compound & symmetry & case & method & remark & result \\
\hline
amorphous La2Si2O7 & - & reaction La-O + NH3 → La-NH2 + H-O of one molecule with one La-O bond, at one 2.43 Å bond picked as typical, with the attacked La bonded to 8 O, and the leaving O to 1 Si and 2 La at angles of 108° and 157° to the bond & transition-state theory on r2SCAN+rVV10 & not checked against measurements; a learned potential made the glass; other bonds change too; may be several orders of magnitude too high; the search is unsure in glasses with a metal; a higher saddle may lie on the way; no tunnelling or back reaction & log10 of the rate constant in s⁻¹ from the pre-reaction complex at 25 °C 7.8 \\
amorphous SiO2 with 4.1 × 10¹⁴ F atoms/cm² & - & etch step (*O)3SiF + HF(g) + H2O(g) → (*O)2SiF2 + *OH + H2O(g) (HF breaking the Si-O back bond, with H2O as the proton's relay), at the Si that starts bonded to F at 1.56, O at 1.61, O at 1.62 and O at 1.64 Å, whose 1.64 Å bond breaks, 1.45 nm² cell & RPBE//r2SCAN+rVV10 & r2SCAN+rVV10 missed its lab check on barriers; one patch of a glass that a learned potential made; one site of one small amorphous model; the surface is metastable, as it has a lower form & E_act (adsorbed reactants → TS) 0.81 eV; barrier height relative to the separated reactants 0.72 eV; backward activation energy E_a,b (adsorbed products as reference) 2.19 eV \\
(110) facet of MgF2 & - & reaction Mg* + CH3CN(g) → Mg(CH3CN)* at a top Mg atom (originally bonded to 5 F), 1.58 nm² cell & r2SCAN+rVV10 & not checked against measurements & reaction energy of the ligand's uptake -1.26 eV \\
elementary step CH3CH2CCHCHCHCH* → CH3CH2CCHCCHCH* + H* at the Co/Si-terminated (110) surface of CoSi2 & - & - & RPBE//rev-vdW-DF2 & not checked against measurements & surface reaction energy ΔE, each adsorbate in its own cell -0.74 eV \\
water-induced Ge–Ge bond scission in the Ge(GeH3)(OH)F-GeH3 cluster model of germanium in aqueous solution & - & 3 further explicit waters, in pure water, associative path & ωB97M-V/SMD//B3LYP-D4 & this method missed its lab check & E_elec(PC) rel. to isolated reactants -30.2 kJ mol⁻¹ \\
hydrogen-free silicon oxycarbide glass with 9 atomic percent carbon (simulated as Si42C10O64) & - & reaction Si-C + HCl → Si-Cl + H-C of one molecule with one Si-C bond, lowest found in a search over such bonds & PBE0-D3(BJ) on r2SCAN+rVV10 geometries & the same calculation in r2SCAN+rVV10 missed its lab check on reaction energies; the glass is a bond-switching model & reaction energy relative to the gas-phase molecule and the pristine glass (negative = exothermic) -1.75 eV \\
adsorbate-free Ta (110) facet & - & O atom (in C5MoO5; bonded to C, and to 3 Ta of the surface; one of 3 alike) of the adsorbed product of the step Mo(CO)6 → Mo(CO)5* + CO*, coverage 0.81 per nm² & r2SCAN ΔSCF on r2SCAN+rVV10 geometries & not checked against measurements; the product may have lower forms & core-level shift (CLS) of O 1s, after addition of the surface's pre-adsorption work function, with respect to O bound to C in the free hexacarbonylmolybdenum(0) molecule -2.80 eV; initial-state part of the O 1s shift (relative to O bonded to C in gaseous hexacarbonylmolybdenum, after adding the adsorbate-free surface's work function) 0.17 eV; final-state (screening) part of the O 1s shift (relative to O bonded to C in gaseous hexacarbonylmolybdenum, after adding the adsorbate-free surface's work function) -2.97 eV \\
clean MgO(100) surface & - & ordered monolayer of the sulfonic acid C6H6O3S (R-SO3H → RSO3* + H*, R = phenyl, H* on a surface anion), 3.79 molecules per nm², 2 per cell & optB88-vdW on rev-vdW-DF2 geometries & not checked against measurements & ΔE_rxn per molecule (vs uncoated surface + gas, negative if favourable) -2.61 eV \\
bare Mo(110) & - & band of the rock of CH3 bonded to N (the 2nd highest in wavenumber of 4 such; one mode per cell) at the reacting site before the step NMe2* → NMe* + CH3* (earlier: NMe2 is adsorbed alone), 1.1 nm² cell & DFT (PBEsol) & such values missed their lab check in r2SCAN+rVV10 & ν̃_harm 1071 1/cm \\
W on Ga's site with added H near the interface of amorphous Al2O3 on β-Ga2O3(-201) & - & 2.3 Å into the β-Ga2O3 from interface 1 & HISS & one site in one model; a metastable level in HSE06; the passivant doesn't stay bonded at the defect; its depth differs with its charge; not checked against measurements & (+2/+1) defect level above E_V of β-Ga2O3 4.93 eV; (+1/0) defect level above E_V of β-Ga2O3 5.18 eV \\
amorphous In-Ga-Zn oxide (In:Ga:Zn = 5:1:3) & - & O atom (bonded to 2 In and 2 Zn; to 2 In and 1 Zn without the defect; 2.61 Å from the defect) at interstitial H (charge -1; as H on metal; nearest metals Zn at 1.7 Å, Zn at 1.9 Å, In at 2.3 Å, Ga at 2.4 Å and Zn at 3.1 Å) & HSE06 on r2SCAN geometries & such values missed their lab check; a learned potential made the glass; usually not the lowest form at this charge & ¹⁷O quadrupolar coupling constant C_Q 4.10 MHz \\
a Si vacancy near the interface of SiO2 on the polar faces of 4H-SiC (model 4) & - & 1.3 Å into the 4H-SiC from interface 2, the C face, (000-1), of 4H-SiC against SiO2, at a site bonded to 4 C & hybrid DFT (HSE06) & one site in one model; the defect moves or rebonds away from this site; this method missed its lab check & isotropic C-13 hyperfine coupling of the atom with the largest spin density, charge state -1 129.0 MHz \\
a 6-layer stack of WS2 in AbA CaC BcB CaC AbA BcB stacking & - & sites lettered from the bottom, anions in capitals & HSE06 on r2SCAN+rVV10 geometries & not checked against measurements & contribution of layer 6 from the bottom to the valence band maximum 10 %; conduction band minimum at K relative to the top vacuum level -3.949 eV; fraction of the CBM probability density in layer 1 from the bottom 0.00 %; fraction of the CBM probability density in layer 2 from the bottom 0.00 %; fraction of the CBM probability density in layer 3 from the bottom 100 %; fraction of the CBM probability density in layer 4 from the bottom 0.00 % \\
amorphous ternary oxide containing indium and zinc in a mole ratio of 1 to 5 & - & Zn atom (with a share of the trapped electrons; neighbours O at 2.00, 2.08 and 2.18 Å; nearest metal Zn at 2.53 Å; 1.83 Å from the defect) at an O vacancy holding one H (charge -1; as H on metal; the missing O was bonded to 4 Zn; nearest metals Zn at 1.7 Å, Zn at 1.8 Å, Zn at 1.9 Å, Zn at 2.1 Å and Zn at 3.2 Å) & HSE06 ΔSCF on r2SCAN geometries & not checked against measurements; a learned potential made the glass; it may ionize in a larger cell; metals trap two of the electrons, and in HSE06 such forms are almost never as stable as charge +1; without the cell's charged background, about 0.2 eV higher per unit of positive charge & Zn 2p XPS binding energy shift vs. the mean over Zn atoms in the defect-free film -0.44 eV \\
amorphous ternary oxide containing indium and gallium in a mole ratio of 1 to 5 & - & Ga atom (bonded to 4 O; to 5 O without the defect; 2.59 Å from the defect) at interstitial H (charge -1; as a hydroxyl; nearest metals Ga at 2.3 Å, Ga at 2.5 Å, Ga at 2.6 Å, Ga at 2.7 Å and Ga at 2.7 Å) & HSE06 on r2SCAN geometries & such values missed their lab check; a learned potential made the glass; metals trap two of the electrons, and in HSE06 such forms are almost never as stable as charge +1; includes a lasting rearrangement of the glass & ⁷¹Ga quadrupolar coupling constant C_Q -15.4 MHz \\
rock-salt ZrN & Fm-3m & Be on Zr's site & DFT (PBEsol) & not checked against measurements & ΔE_f at a hydrostatic volume change ΔV/V_0 = -1.5% -106 meV; ΔE_f at a hydrostatic volume change ΔV/V_0 = +1.5% 92 meV; change in defect formation energy at -2% biaxial strain in the (001) plane -297 meV; change in defect formation energy at +2% biaxial strain in the (001) plane 138 meV; change in defect formation energy at -1% strain under uniaxial stress along [100] -55 meV; change in defect formation energy at +1% strain under uniaxial stress along [100] 35 meV \\